| Compound | Space group | Case | Functional | Remark | Result |
|---|---|---|---|---|---|
| triclinic C4H12I4N2 | P-1 | at 9 gigapascals | rVV10 | - | hole effective mass (harmonic mean over directions) 1.224 m_0 |
| cubic AgTlRuF6 | F-43m | - | SevenNet-l3i5 (machine-learned potential) | - | lowest ω_opt(Γ) (< 0 if imaginary) -111.5 1/cm |
| tetragonal Pd5Ag2Te | I4mm | +1.2% axial strain in the [001] direction | r2SCAN meta-GGA | - | average transverse strain -0.553 % |
| tetragonal Zr2CoN2 | I4/mmm | - | MACE-MPA-0 (machine-learned potential) | - | lowest ω_opt(Γ) (< 0 if imaginary) 120.9 1/cm |
| orthorhombic ordered Mo0.75W0.25Te2 | Imm2 | +1.5% (010) biaxial strain | r²SCANh | - | theoretical direct band gap 1.319 eV |
| zinc-blende TaC | - | - | DFT-LDA | - | mean density of states in a window of roughly ±0.2 eV centred on EF 0.359 states/eV per atom; Fermi velocity averaged over the Fermi surface 7.005 10⁵ m/s |
| orthorhombic Rh5Al3 | Cmmm | +2% biaxial strain in (010), no Poisson relaxation | HSE06 hybrid DFT | - | mean density of states in a window of roughly ±0.2 eV centred on EF 0.339 states/eV per atom; E_strain 16.61 meV per atom; average in-plane stress (tensile positive) 9.388 GPa |
| ZnCoS2 | P-4m2 | - | HSE12s | - | net magnetic moment μ 0.00 Bohr magnetons per atom |
| orthorhombic NbMoO5 | Amm2 | at 2 gigapascals | PBEsol+DMFT | - | long-time d-shell moment in the paramagnet (maximum over sites) 0.466 μ_B; largest equal-time local magnetic moment of any d shell 1.635 μ_B; mass enhancement factor 1.541 |
| trigonal ordered ZnPbS0.5Se1.5 | P3m1 | - | r2SCAN meta-GGA | - | hole effective mass (harmonic mean over directions) 0.737 m_0 |
| Cs2UO4 | I4/mmm | - | r²SCANh | - | theoretical bandgap energy 3.14 eV |
| triclinic ordered CuGaS0.5Se1.5 | P1 | - | PET-OMat-S+D3(BJ) (machine-learned potential) | - | average volume per atom 20.8 Å³/atom |
| Ge2S3 | Pnma | - | rev-vdW-DF2 | doubtful: the gap is so narrow that the bands may be inverted | conduction-band effective mass 0.67 m_0 |
| tetragonal TiVO4 | I41md | - | MS0 | - | net magnetic moment μ 0.17 Bohr magnetons per atom |
| HgSiSbAs | I212121 | - | r2SCAN meta-GGA | - | formation energy per atom 0.06 eV/atom |
| L12 Fe3Ga | Pm-3m | - | PBEsol+SOC | - | net magnetic moment μ 1.71 Bohr magnetons per atom |